Calculated properties

[r²SCAN on HSE06 geometries] HfO2 (Pca21), N on O's site next to Sr on Hf's site, charge 0, spin 1/2, on the O site with 3 Hf at a mean 2.10 Å, about C1 symmetry, nucleus: O with 1 N at 1.38 Å and 4 Hf at 2.25 to 2.66 Å, 1.38 Å from the atom with the most spin (remark: the electron may be partly the host's own; in a test radical the isotropic part was over 25% off the all-electron value): isotropic ¹⁷O hyperfine constant A_iso = -25.4 MHz, A_dip(¹⁷O) (A∥ = A_iso + 2A_dip) = -25.6 MHz